Computed values

zinc blende BeO by an optimally tuned hybrid (PBE-based) -> calculated excess of the least direct gap over the band gap, by the optimally tuned hybrid 0.85 eV, tuned share of exact exchange at short range 36.6 %, spread of the Wannier function that it's tuned on 0.81 Å²
AuCu3-type UGe3 [Pm-3m] by r²SCAN -> density 9.98 g/cm³, energy above competing phases -16 meV/atom, cohesive energy 4.59 eV/atom, states at Fermi level 0.76 per eV per atom; vs experimental value: density = 10.245 g/cm³ (Cu3Au type, X-ray)
Ba₃SrNb₂O₉ [P3̄m1, No. 164] by HSE06 -> calculated least direct gap 4.51 eV, calculated band gap with spin-orbit coupling 4.43 eV
orthorhombic perovskite TbFeO₃ by r2SCAN+U+rVV10 -> shear modulus 93 GPa
MgPd2In3 [Cmcm], (110) surface by r²SCAN -> surface energy 0.93 J/m2
Bi₂Sn₂Te₅ [P3̄m1, No. 164], neutral vacancy on the Te sublattice by r2SCAN+rVV10 -> change of the net moment by a vacancy 0.00 μB
Tm₄Co₂Cd₃ [P2/m, No. 10] by r²SCAN (remark: 4f moments left out; the magnetic order is undecided) -> net magnetic moment 0.15 μB/atom
(010) Y₂ScRu surface [Pnma, No. 62] by r²SCAN -> surface energy 1.22 J/m2
KNa₂CuO₂ [I4mm, No. 107] by an optimally tuned hybrid with spin-orbit coupling -> calculated band gap 4.37 eV
Pd2PbBi [Cm], (110) surface by r²SCAN -> surface energy 0.61 J/m2
Lu2Se2S [Fddd] by HSE06 -> calculated band gap 2.05 eV
Co₇Ge₈NbTe₈ [P1, No. 1] by r²SCAN -> formation energy -0.07 eV/atom